Calculated properties

crystal & symmetry & method & G$_{Hill}$ [GPa] & Young's modulus (Voigt–Reuss–Hill average) [GPa] & stiffness matrix element C11 [GPa] & stiffness matrix element C12 [GPa] & stiffness matrix element C13 [GPa] & stiffness matrix element C33 [GPa] \\
\hline
In2SeS & R3m & PBEsol & 19.66 & 51.37 & 76.22 & 33.69 & 28.22 & 66.66 \\
MgIn2GeN4 & I-42m & PET-OMat-S (machine-learned potential) & 66.53 & 170.3 & 190.1 & 94.13 & 106.1 & 170.5 \\
Pd$_{3}$Pt$_{5}$ & R$\bar{3}$m & PET-MAD-S 1.6 (machine-learned potential) & 38.82 & 109.4 & 269.0 & 172.1 & 161.9 & 269.7 \\
Pd$_{5}$Co & P$\bar{6}$2m & MEAM (force field) & 75.91 & 205.6 & 350.4 & 196.7 & 160.2 & 375.5 \\